ordered InP0.5As0.5 (R3m, #160), neutral In self-interstitial (In_{i}), 28-atom cell | PBE | largest shift of a host atom 0.320 Å
Sc5InN6 (C2/m, #12) | LDA | calculated band gap 0.57 eV
ordered Al0.25In0.25Ga0.5Sb0.75As0.25 (Pm, #6) | PBEsol | energy of formation -0.10 eV/atom
ordered Ba0.5Sr0.5TiO3 (Pmm2, #25), Fe substituting for Ti (FeTi) (site 1 of 2), 1 in 8 | r2SCAN (remark: doubtful: the run may have ended in a false, metastable or unconverged electronic or spin state) | net spin moment of the cell 2 μB | largest spin moment on one atom 1.789 μB
ordered InBr0.5I0.5 (Amm2, #38), (010) surface, 9.3 Å film | WC (remark: doubtful: it includes the strain energy of another functional's geometry) | surface energy 0.15 J/m2
ordered ZnIn0.5Ga0.5AlO4 (C2/m, #12) | LDA | mean electron mass 0.28 m_e
ZnO, neutral O self-interstitial (O_{i}), 36-atom cell, Zn-rich | MACE-MPA-0+D3(BJ) (machine-learned potential) | defect formation energy 4.84 eV
Rb2SiBrI5 (I4mm, #107), (100) surface, 15.8 Å film | PBE | electron affinity 4.96 eV
ordered SrZr0.5Ti0.5O3 (I4/m, #87), (100) surface, 11.1 Å film | rigid-ion Morse (force field) | surface energy 1.73 J/m2
K3TaNb2O9 (Amm2, #38) | PBEsol | lattice constant a 3.974 Å | lattice constant b 16.99 Å | lattice constant c 5.673 Å
PtAu (R-3m, #166), neutral Pt vacancy defect (VPt), 32-atom cell, Au-rich | PBEsol | defect formation energy 1.49 eV
trigonal Se, substitutional I dopant (ISe), 1 in 27 | r²SCAN+D3(BJ) | lattice constant a 4.284 Å | lattice constant c 5.138 Å | mean distance from the doped site to its 2 nearest neighbours 2.987 Å | change in volume per atom 0.997 %
NaCl, (001) surface, 11.2 Å film | vdW-DF-cx | surface energy 0.30 J/m2; vs expt.: surface energy = 0.3 J/m² ((001) face, extrapolated to 0 K, cleavage or contact angle)
spinel Sn3N4 (Fd-3m), neutral Sn vacancy (4-fold site), 28-atom cell | r2SCAN | net spin moment of the cell 4.001 μB
CdCr2Se4 (I41/amd, #141), Fe substituting for Cd (FeCd), 1 in 4 | r2SCAN | net spin moment of the cell 28 μB | largest spin moment on one atom 3.385 μB
Zr2Si (I4/mcm, #140), (101) surface, 10.3 Å film | PBE (remark: doubtful: it includes the strain energy of another functional's geometry) | surface energy 1.97 J/m2